Computed values

* Sr3Pd4H12 (space group Im-3m): r2SCAN meta-GGA ΔHf -0.5 eV/atom